Simulation summary

PBEsol on HSE06 geometries predicts that the C(Si)–S(C) center in 4H-carborundum (P63mc) (4H polytype, charge +1, spin 1/2, on the hexagonal site of C and the quasi-cubic site of Si, about Cs symmetry, nucleus: Si with 4 C at 1.87 to 1.90 Å, 2.63 Å from the atom with the most spin) (remark: the isotropic part lacks core polarization) has a ²⁹Si isotropic hyperfine coupling constant of -28.4 MHz and a ²⁹Si anisotropic hyperfine parameter b (with A∥ = a + 2b) of -1.70 MHz. PBE0-D4//rev-vdW-DF2 gives solid Ru(C11H19Si)2 (C11H19Si has SMILES CC1(C)C=C[C-]([Si](C)(C)C)C=C1) (molecular solid, space group: P21/c, formula units per primitive cell: 8, packing: hypothetical, from the Fe analog) (remark: the same calculation in rev-vdW-DF2 missed its lab check on differences between like compounds) a ΔE_sub (static, no vibrations) of 100.4 kJ/mol, a molar enthalpy of sublimation at T = 298 K, taken as the electronic sublimation energy minus 2RT of 95.4 kJ/mol and a change in D4 dispersion energy on sublimation (static, gas minus crystal) of 129.7 kJ/mol. HISS predicts that an O(i) center in monoclinic zirconium oxide (P21/c) (spin magnetic moments of 1 and 0 μB in charge states +1 and 0, respectively) (remark: one charge is never the lowest (negative U); such values missed their lab check) has a vertical PL energy, conduction band electron captured by the defect at q = +1 of 2.83 eV. HSE06 gives an Ir(Ge) center in rutile germanium oxide (P42/mnm) (charge-state-specific ground-state geometry) (remark: the supercell may bias an open shell's anisotropy; not checked against measurements) a change in charged-state formation energy at EF = VBM, q = +1, hydrostatic ΔV/V = -1.5% of 99 meV, a change in charged-state formation energy at EF = VBM, q = +1, hydrostatic ΔV/V = +1.5% of -94 meV, a strain-induced shift in formation energy under -2% in-plane biaxial strain on (001), q = +1, EF = E_VBM of 73 meV, a strain-induced shift in formation energy under +2% in-plane biaxial strain on (001), q = +1, EF = E_VBM of -53 meV, a strain-induced shift in formation energy for charge state q = +1 with EF at the valence band maximum, uniaxial stress along [100], ε = -1% of 1 meV and a strain-induced shift in formation energy for charge state q = +1 with EF at the valence band maximum, uniaxial stress along [100], ε = +1% of -16 meV. r2SCAN+rVV10 gives an N atom (bonded to 2 C and Hf, and to Ta of the surface; one of 2 alike) of intact adsorbed HfCp(NMe2)3 on clean Ta(110) surface (coverage 0.81 × 10¹⁴ cm⁻²) (remark: partly dissociated, with a bond stretched by over 18%) a shortest N–C bond of 1.47 Å, a longest N-C bond distance of 1.48 Å, a N–Hf bond length of 2.19 Å, a bond length between adsorbate N and surface Ta of 2.24 Å and a z − z(top heavy atom of the adsorbate-free surface) of 2.6 Å. r2SCAN predicts that Cl on O's site in amorphous In-Ga-Zn oxide (In:Ga:Zn = 1:3:6) (at an O site originally bonded to Ga at 1.82 Å, Zn at 1.87 Å, Zn at 1.94 Å) (remark: a learned potential made the glass; not checked against measurements; one site in one model) has a Fermi level, counted upwards from the conduction band minimum, at which the ion takes two electrons and parts into a neutral O vacancy and a distant ion (charge +1) of -0.07 eV. r2SCAN+rVV10 predicts that a C adatom on Ag(100) (remark: not checked against measurements) has an adsorption energy referenced to the isolated gas-phase atom (negative if bound) of -4.116 eV. RPBE//rev-vdW-DF2 predicts that WOCl4(ads) → WOCl3(ads) + Cl(ads) on WSi2(112) (tetragonal, Si termination, I precoverage 5.6 nm⁻²) (supercell area of 1.24 nm²) (remark: the surface itself rearranges; the layer rearranges into a higher form than its reference, and a lower one may exist; the layer has a lower arrangement that the search missed; the barrier may be too high, as the path starts above the reactants' lowest state; the saddle has no imaginary mode on a rigid slab; may include a further rebuilding of the surface; the reactant is unbound in this method, so this means little) has a forward activation barrier from the adsorbed reactant of 0.96 eV. r2SCAN predicts that an O atom (bonded to 1 Ga and 2 Zn; 3.38 Å from the defect) at an O vacancy (charge +2; the missing O was bonded to 4 Zn; nearest metals Zn at 2.4 Å, Zn at 2.5 Å, Zn at 2.7 Å, Zn at 2.8 Å and Zn at 3.2 Å) in amorphous Ga-Zn oxide (Ga:Zn = 1:2) (remark: not checked against measurements; a learned potential made the glass; without the cell's charged background, about 0.2 eV higher per unit of positive charge; with the core hole its sign may differ) has an initial-state contribution to the O 1s binding energy shift from the average over O atoms in the defect-free film of 0.26 eV and an initial-state O 1s core-level binding energy shift relative to the same atom in the defect-free structure of 0.06 eV. r2SCAN gives vacancy-assisted niobium migration in ScAl (Pm-3m) (on the Sc sublattice, in a pair with one Sc vacancy) (remark: this method missed its lab check; the whole cell distorts, so it may depend on the cell's size) an extrinsic diffusion activation energy (fixed vacancy concentration) of 1.50 eV. r2SCAN predicts that a Ga atom (bonded to 5 O; 3.33 Å from the defect) at an O vacancy (charge +2; the missing O was bonded to 1 In and 2 Ga; nearest metals Ga at 2.2 Å, Ga at 2.4 Å, Ga at 2.8 Å, Ga at 2.8 Å and In at 2.9 Å) in amorphous indium gallium oxide with an atomic In:Ga ratio of 1:5 (remark: such values missed their lab check; a learned potential made the glass) has a ⁷¹Ga C_Q of -22.2 MHz and an EFG asymmetry parameter η of 0.84. PBEsol gives the band of the rock of CH3 bonded to Si (mixed with the antisymmetric Si-C stretch of CH3 bonded to Si; the 3rd highest in wavenumber of 3 such; one mode per cell) at the reacting site after the step O-H* + SiMe3(NEt2) → O-SiMe2(NEt2)* + CH4 on a-SiO2 (4.1 OH/nm²) (1.5 nm² surface cell) (remark: not checked against measurements; one small patch, and a learned potential made the glass; the product may have lower forms; rough, from few k-points) a per-cell infrared absorption intensity summed over x and y in the surface plane of 0.2 km/mol. PBEsol on HSE06 geometries gives the Cl(O)–Li(Ga) center in β-gallia (C2/m) (charge +1, spin 1, on the Ga site with 4 O at a mean 1.84 Å and the O site with 3 Ga at a mean 1.91 Å, about Cs symmetry, nucleus: Ga with 6 O at 1.93 to 2.07 Å, 1.99 Å from the atom with the most spin, mean of 2 alike) (remark: the isotropic part lacks core polarization) a ⁶⁹Ga isotropic hyperfine coupling of -28.8 MHz and a b(⁶⁹Ga) (axial hf term, A∥ = a + 2b) of -0.25 MHz. r2SCAN gives an O atom (bonded to 2 Ga and 1 Zn; 2.89 Å from the defect) at an O vacancy (charge +2; the missing O was bonded to 3 Ga; nearest metals Ga at 2.0 Å, Ga at 2.1 Å, Ga at 2.7 Å, Ga at 2.9 Å and Ga at 3.3 Å) in amorphous gallium zinc oxide with an atomic Ga:Zn ratio of 5:1 (remark: not checked against measurements; a learned potential made the glass; includes a lasting rearrangement of the glass; without the cell's charged background, about 0.2 eV higher per unit of positive charge; with the core hole its sign may differ) an initial-state contribution to the O 1s binding energy shift from the average over O atoms in the defect-free film of 0.36 eV and an initial-state O 1s core-level binding energy shift relative to the same atom in the defect-free structure of 0.45 eV. r2SCAN gives an interstitial O2 molecule in amorphous In-Ga-Zn oxide (In:Ga:Zn = 1:4:1) (Fermi level at the conduction band minimum, against O2 gas) (remark: a learned potential made the glass; not checked against measurements, and a related check on crystals missed; without dispersion) a SD of E_f over sites next to voids (q = 0) of 0.34 eV, a SD of E_f over sites next to voids (q = -1) of 0.31 eV and a SD of E_f over sites next to voids (q = -2) of 0.23 eV. G0W0@ωB97X-D3(BJ)//ωB97X-D3(BJ) predicts that gaseous GaF2Cl (name: chlorodifluorogallium) (remark: not checked against measurements) has a BE of occupied level 8 (levels counted from the highest, degeneracies grouped) of 26.0 eV, a BE of occupied level 9 (levels counted from the highest, degeneracies grouped) of 28.9 eV, a BE of occupied level 10 (levels counted from the highest, degeneracies grouped) of 28.9 eV and a BE of occupied level 11 (levels counted from the highest, degeneracies grouped) of 36.5 eV. r2SCAN gives vacancy-assisted hafnium migration in Nb2N (niobium subnitride) (P-31m) (on the Nb sublattice, in a pair with one Nb vacancy) (remark: this method missed its lab check) an extrinsic diffusion activation energy (fixed vacancy concentration) of 3.13 eV. HSE06 predicts that the Se-substituted N dangling bond (two Ga and one Al back-bond) near the interface of Si3N4 grown on the polar faces of Al0.25Ga0.75N (1.1 Å into the Al0.25Ga0.75N from its (000-1) nitrogen-face interface with Si3N4 (interface 2)) (remark: one site in one model; not checked against measurements) has a passivation reaction energy (negative if exothermic) exchanging atoms with trigonal Se and N2 molecules (Fermi level at mid-gap of Al0.25Ga0.75N) of -0.99 eV. HSE06 on r2SCAN geometries gives an In atom (with a share of the trapped electrons; neighbours O at 2.14, 2.17, 2.23 and 2.30 Å; nearest metal In at 2.92 Å; 1.81 Å from the defect) at an O vacancy holding one H (charge -1; as H on metal; the missing O was bonded to 4 In; nearest metals In at 1.8 Å, In at 1.9 Å, In at 2.1 Å, In at 2.8 Å and Ga at 3.7 Å) in amorphous In-Ga-Zn-O (In:Ga:Zn = 5:1:3) (remark: such values missed their lab check, which had only other elements; a learned potential made the glass; it may ionize in a larger cell; metals trap two of the electrons, and in HSE06 such forms are almost never as stable as charge +1) a ¹¹⁵In quadrupolar coupling constant C_Q of 222 MHz and an EFG asymmetry parameter η of 0.48. PBEsol gives the Si monovacancy on C11b MoSi2(101) with Si termination (most stable termination, unreconstructed) (remark: the same calculation in r2SCAN missed its lab check on pure metals' adatoms; this ideal face wouldn't be stable in equilibrium) an activation energy for migration along [010] of 1.13 eV and an energy barrier to migration at right angles to [010] of 1.53 eV. DD-PBE0 on HSE06 geometries gives the Mg(Hf)–W(Hf) center in m-hafnium dioxide (charge +1, spin 1/2, about C1 symmetry, nucleus: Hf with 7 O at 2.04 to 2.24 Å, 2.24 Å from the atom with the most spin) (remark: this charge is never the stable one; the isotropic part lacks core polarization) a ¹⁷⁷Hf isotropic hyperfine parameter a_iso of -14.3 MHz and a ¹⁷⁷Hf dipolar HFC A_dip (A∥ = A_iso + 2A_dip) of -0.65 MHz. HSE06 on r2SCAN+rVV10 geometries gives anatase-type TiO2 containing 2 interstitial H and 2 Ti-site In for every 8 formula units (most favorable arrangement found, no external stress) (remark: the same calculation in r2SCAN+rVV10 missed its lab check; these methods wrongly put other TiO2 phases below rutile) an energy with the rutile phase taken as zero of -4.7 meV per formula unit. r2SCAN+rVV10 predicts that the reaction P-O + CH3OH → P-OCH3 + H-O of one molecule with one P-O bond in borophosphosilicate glass with three B and two P to 14 Si (modelled as Si28B6P4O75) (at one 1.57 Å bond picked for a low product, with the attacked P bonded to 4 O, and the leaving O to 1 P and 1 Si at an angle of 151° to the bond, at the transition state) (remark: the glass is a bond-switching model; the highest of 2 saddles; the H passes by way of another atom; a higher saddle may lie on the way) has an atoms-in-molecules (AIM) charge on the P undergoing attack of 3.73 e, an AIM charge on the departing oxygen atom of -1.58 e, a Bader charge on the O atom of the molecule of -1.21 e and a Bader charge on the transferred H atom of 0.63 e. r2SCAN gives an In atom (bonded to 5 O; 3.85 Å from the defect) at an O vacancy with one H 4.1 Å away (charge +1; as H on metal; the missing O was bonded to 2 Ga and 1 Zn; the metals nearest to the vacant site are Zn at 2.0 Å, Ga at 2.5 Å, Ga at 3.3 Å, In at 3.6 Å and In at 3.7 Å) in amorphous InGaZnO4 of low density (4.75 g/cm³) (remark: such values missed their lab check, which had only other elements; a learned potential made the glass; includes a lasting rearrangement of the glass) a ¹¹⁵In quadrupolar coupling constant C_Q of 209 MHz and an EFG asymmetry parameter η of 0.80. PBEsol ΔSCF on r2SCAN+rVV10 geometries gives a surface Zn atom (bonded to O and 2 F, and to F of the adsorbate; 0.8 Å below the adsorbate-free surface's top heavy atom) beside reacted F2 (split into 2 × F (on Zn)) on fluorinated wurtzite ZnO(10-10) with 11.9 F per nm² (coverage 0.75 × 10¹⁴ cm⁻²) (remark: its lab check passed, but had no case like this; the surface is metastable, as it has a lower form; its calibration, in a metal, may not carry over; other products may be lower) a Zn 2p3/2 binding energy (referenced to the vacuum level of the adsorbate-free surface, calibrated to one measured line) of 1028.09 eV. r2SCAN+rVV10 gives the etch step (*Ge)GeF3 + H2O(g) → *GeH + GeF3(OH)(g) (H2O breaking the last Ge-Ge back bond; once the site has reacted with 2 F2) on (2×1)-reconstructed Ge(100) surface with each dimer atom capped by a single F (cell area 1.28 nm²) (remark: may include the relief of strain in an etched pit; other bonds change too) a length of the new germanium–hydrogen bond in the reaction product of 1.52 Å. HSE06 predicts that the Ga(Al)–Hf(Al) center in alpha-aluminium oxide (charge 0, spin 1/2, about C3 symmetry, nucleus: Al with 6 O at 1.80 to 2.00 Å, 2.91 Å from the atom with the most spin, mean of 3 alike) (remark: this charge is never the stable one) has an e²qQ/h of ²⁷Al of -4.25 MHz, an EFG asymmetry parameter η of 0.54, a net spin within the atom's Voronoi cell of -0.001 electrons and a l = 1 component of the spin population in the atom's PAW sphere of -0.001 electrons. r2SCAN-D4/SMD//B3LYP-D4 gives the aqueous oxidation of the Si-Ge bond of SiH2(GeH3)-GeH3 (a cluster model of SiGe) by Br2 (3 further explicit waters, etchant at 1 mol/L, one-step oxidation) (remark: this method missed its lab check) a complexation free energy at 25 °C (reactant complex minus separated reactants) of 28.0 kJ/mol, a Gibbs energy of the transition state relative to the separated reactants (Si-O forms, Ge-Br forms, Si-Ge breaks, Br-Br breaks and H transfer, 25 °C) of 65.2 kJ/mol and a G_rel of the product complex (25 °C, reference: infinitely separated reactants) of -235.8 kJ/mol. r2SCAN gives Ga on In's site next to N on O's site in bixbyite In2O3 (Ia-3) (charge +1, on the In site with 6 O at 2.13 to 2.23 Å, atom: O with 1 N at 1.56 Å and 2 In at 2.23 to 2.26 Å, 1.6 Å from the defect) an O Bader charge q (ground state) of -0.93 e and an O Bader charge variation ΔQ with respect to the perfect lattice of 0.36 e. LDA gives polar orthorhombic (Pca21) HfO2 with Y on 6.25% of the cation sites, Ce on 3.12% of the cation sites and compensating vacancies on 1.56% of the O sites (stress-free, one quasi-random Hf29Y2CeO63 cell) a tr(ε^S)/3 (static, relative) of 21.9, a κ along the long axis a (static, fixed strain) of 19.6, a b-axis static k value at fixed strain of 23.5 and a static dielectric tensor component ε33 at fixed strain, with 3 along the polar axis c of 22.8. transition-state theory with Eckart tunneling on ωB97M-V//ωB97X-D3(BJ) predicts that the gas-phase reaction between SiBr4 and GeH3 yielding SiBr3 and GeH3Br by abstraction has a log10(k∞/k_coll) at 100 °C of -10.6, a log10(k∞/k_coll) at 200 °C of -9.2, a log10(k∞/k_coll) at 300 °C of -8.2 and a log10(k∞/k_coll) at 400 °C of -7.6. r2SCAN gives an In atom (bonded to 5 O; 3.22 Å from the defect) at interstitial H (charge +1; as a hydroxyl; nearest metals Ga at 2.3 Å, Zn at 2.5 Å, Ga at 2.7 Å, In at 2.7 Å and Ga at 3.0 Å) in amorphous In-Ga-Zn oxide (In:Ga:Zn = 3:2:1) (remark: not checked against measurements; a learned potential made the glass; without the cell's charged background, about 0.2 eV higher per unit of positive charge; with the core hole its sign may differ) an initial-state contribution to the In 1s binding energy shift from the average over In atoms in the defect-free film of 0.02 eV and an initial-state In 1s core-level binding energy shift relative to the same atom in the defect-free structure of 0.18 eV.